{"compound": "bixbyite In2O3(111) slab with 13.5 H adatoms per nm² on its originally bare surface", "system": "1.78 nm² slab cell", "method": "r2SCAN+rVV10", "remark": "a rebuilt layer, which a real surface needn't reach; electrons probably enter the slab's conduction band, so it's sensitive to the cell and method", "back-bond scission count per cell": 18}
{"compound": "initially bare monoclinic HfO2 (-111) surface at a HBr coverage of 0.8 nm⁻²", "system": "1.31 nm² slab cell", "method": "r2SCAN+rVV10", "back-bond scission count per cell": 0.0}
{"compound": "Al(110) + 1.1 Br/nm² (adsorbed on the bare surface)", "system": "0.90 nm² slab cell", "method": "r2SCAN+rVV10", "back-bond scission count per cell": 0.0}
{"compound": "(101)-oriented anatase-phase TiO2 with HF adsorbed on its previously bare surface at an areal density of 7.8 nm⁻²", "system": "1.16 nm² slab cell", "method": "r2SCAN+rVV10", "remark": "a rebuilt layer, which a real surface needn't reach", "back-bond scission count per cell": 6}
{"compound": "initially bare Cu(110), after adsorbing 8.4 Cl per nm²", "system": "0.72 nm² cell", "method": "r2SCAN+rVV10", "back-bond scission count per cell": 0.0}
{"compound": "initially bare NiAl(110), after adsorbing 17.3 O per nm²", "system": "0.92 nm² cell", "method": "r2SCAN+rVV10", "remark": "a rebuilt layer, which a real surface needn't reach; r2SCAN+rVV10's magnetism here may be an artefact", "back-bond scission count per cell": 76}
{"compound": "fully dehydroxylated, siloxane-bridged α-quartz SiO2(0001) following uptake of 4.9 HF/nm² on the clean surface", "system": "1.44 nm² slab cell", "method": "r2SCAN+rVV10", "remark": "a rebuilt layer, which a real surface needn't reach", "back-bond scission count per cell": 22}
{"compound": "H-passivated Si(111) slab, one H per top Si atom, with 6.9 H per square nanometre adsorbed on it", "system": "1.15 nm² slab cell", "method": "r2SCAN+rVV10", "remark": "a rebuilt layer, which a real surface needn't reach", "back-bond scission count per cell": 5}
{"compound": "β-Si3N4(0001) with 6.0 OH and 6.0 NH per nm², after replacing 4.0 OH per nm² by Cl", "system": "1.50 nm² cell", "method": "r2SCAN+rVV10", "remark": "the starting surface has a lower form", "back-bond scission count per cell": 0.0}
{"compound": "AlN(10-10), with one OH on each top Al and one H on each top N, after replacing 2.2 OH per nm² by F", "system": "0.93 nm² slab cell", "method": "r2SCAN+rVV10", "remark": "the starting surface has a lower form", "back-bond scission count per cell": 0.0}
{"compound": "Mo(110) + 3.6 Cl/nm² (adsorbed on the bare surface)", "system": "0.84 nm² slab cell", "method": "r2SCAN+rVV10", "back-bond scission count per cell": 0.0}
{"compound": "initially bare amorphous InGaZnO4, after adsorbing 0.9 HCl per nm²", "system": "1.16 nm² cell", "method": "r2SCAN+rVV10", "remark": "one patch of a glass that a learned potential made", "back-bond scission count per cell": 0.0}